{"formula": "wurtzite GaN", "case": "substitutional manganese on the gallium site paired with fluorine in an interstitial position, charge +1, spin 1, about Cs symmetry, nucleus: Ga with 4 N at 1.93 to 2.02 Å, 3.23 Å from the atom with the most spin", "xc": "HSE06", "remark": "may be spin-contaminated; the isotropic part lacks core polarization", "principal value of A(⁶⁹Ga) closest to zero [MHz]": 28.6, "intermediate-magnitude principal value of the ⁶⁹Ga hyperfine tensor [MHz]": 28.7, "⁶⁹Ga A-tensor eigenvalue of largest magnitude [MHz]": 34.7}
{"formula": "beta-Ga₂O₃", "case": "substitutional selenium on the oxygen site, charge +3, spin 1/2, on the O site with 3 Ga at a mean 1.91 Å, about C1 symmetry, nucleus: Ga with 5 O at 1.88 to 2.02 Å and 1 Se at 2.89 Å, 2.89 Å from the atom with the most spin", "xc": "HSE06", "remark": "this charge is never the stable one; the isotropic part lacks core polarization", "principal value of A(⁶⁹Ga) closest to zero [MHz]": -15.1, "intermediate-magnitude principal value of the ⁶⁹Ga hyperfine tensor [MHz]": -18.4, "⁶⁹Ga A-tensor eigenvalue of largest magnitude [MHz]": -18.6}